Simulation summary

With PET-MAD-S 1.6 (machine-learned potential), we obtain for ordered MgPbP1.5As0.5 (space group C2) (remark: without LO-TO splitting) a highest Γ-point phonon frequency of 351 cm⁻¹.
Calculations on MnInAl2 (space group I4/mmm) with DFT-PBEsol (remark: without LO-TO splitting) yield a highest Γ-point phonon frequency of 322 cm⁻¹.
Calculations on TiVMoN3 (space group P3m1) with MACE-MPA-0 (machine-learned potential) (remark: without LO-TO splitting) yield a highest Γ-point phonon frequency of 482 cm⁻¹.
Calculations on VMnFeSn (space group F-43m) with DFT-PBEsol (remark: without LO-TO splitting) yield a highest Γ-point phonon frequency of 289 cm⁻¹.
Calculations on BaSrAu2S2F2 (space group P4mm) with DFT-PBEsol (remark: without LO-TO splitting) yield a highest Γ-point phonon frequency of 289 cm⁻¹.
Calculations on CoAgCuAl (space group Pmmm) with DFT-PBEsol (remark: without LO-TO splitting) yield a highest Γ-point phonon frequency of 312 cm⁻¹.
Calculations on Na2SiS3 (space group Cmc2_1) with PET-MAD-S 1.6 (machine-learned potential) (remark: without LO-TO splitting) yield a highest Γ-point phonon frequency of 575 cm⁻¹.
With DFT-PBEsol, we obtain for BeAg2PbS4 (space group I-42m) (remark: without LO-TO splitting) a highest Γ-point phonon frequency of 564 cm⁻¹.